compound & symmetry & system & theory & result & experiment \\
\hline
MgNiSi & P4/nmm & (001) surface, slab: large & DFT-r2SCAN & r²SCAN adsorption energy of H -0.37 eV; ΔE_CO* (r2SCAN) -0.96 eV; r2SCAN adsorption energy of H relative to that of CO 0.59 eV & - \\
Pd3Pb3Bi4 & Cmcm & (041) surface & DFT-r2SCAN & workfunction 4.07 eV & - \\
brannerite-type MnV$_{2}$O$_{6}$ & C2/m & - & r2SCAN+U & enthalpy of formation -2.33 eV per atom & formation enthalpy = -477.9 kcal/mol, or -2.303 eV/atom (powder, 298.15 K, from the elements, solution calorimetry) \\
YCuOTe & P4/nmm & - & DFT-HSE06 & average volume per atom 18.7 Å³/atom & - \\